Calculated properties

| compound | space group | case | method | remark | result |
|---|---|---|---|---|---|
| Sr₂RhIr₃ intermetallic | R-3m, No. 166 | - | PBEsol | - | density 12.76 g/cm^3; DOS(E_F) 1.03 per eV per atom |
| Bi₂B₃N₃Te₄ | P321, No. 150 | - | r2SCAN+D4 | - | net spin moment 0.00 Bohr magnetons per atom |
| Al₂GaAsS₃ | Pmm2, No. 25 | - | r2SCAN+rVV10 with independent particles and HSE06's gap, at long wavelengths | - | long-wavelength birefringence in the independent-particle approximation 0.015; n(0) (IPA) 2.38 |
| CaPtH₆ (calcium platinum hydride) | F-43m, No. 216 | - | a fit to the RPA's screening (on r2SCAN's bands) | - | screening wavenumber 1.25 Å⁻¹ |
| CdSrAsH | P4/nmm, No. 129 | - | r2SCAN | - | V/N 20.9 Å^3/atom |
| NbSb (niobium antimonide) | P-6m2, No. 187 | - | r2SCAN | - | net spin moment 0.00 Bohr magnetons per atom |
| ScNaAs₂O₇ | C2, No. 5 | - | HSE06 | - | theoretical energy band gap 5.87 eV |
| AlNaSiO₄ | Pc, No. 7 | - | r2SCAN+rVV10 | without LO-TO splitting | highest phonon wavenumber at q = 0 (without LO–TO splitting) 1070 cm⁻¹ |
| Cs₂LiAlF₆ (cesium lithium aluminum fluoride) | Fm-3m, No. 225 | - | r2SCAN | - | net spin moment 0.00 Bohr magnetons per atom |
| RbCdSb (rubidium cadmium antimonide) | Pnma, No. 62 | - | HSE06+D3 | - | formation enthalpy -0.47 eV atom⁻¹ |
| ullmannite-type IrSbSe | - | temperature: 300 | Boltzmann equation in r2SCAN | - | κ_l,avg at T = 300 K (r²SCAN) 16.2 W/m-K |
| CsFeI₄ (cesium iron iodide) | I-4, No. 82 | - | r2SCAN | - | density 4.23 g/cm^3; decomposition energy (negative if stable) -68 meV/atom; cohesive energy of the solid 2.62 eV atom⁻¹ |